DFT results

## (10-10)-oriented L11 PtCu surface (space group R-3m, No. 166), film thickness 6.3 Å
SevenNet-0 (machine-learned potential) results
surface energy: 1.78 J/m²

## KBBF (KBe2BO3F2) (space group R32, No. 155), germanium replacing boron, site fraction 1/4
SevenNet-0 (machine-learned potential) results
substitution energy: 4.01 eV

## HgBrI (space group P-4m2)
r2SCAN+D4 results
remark: doubtful: it includes the strain energy of another functional's geometry
formation energy: -0.62 eV per atom

## (100)-oriented Ag2NiSn surface (space group Pmn21, No. 31), film thickness 9.1 Å
PBEsol results
work function: 4.60 eV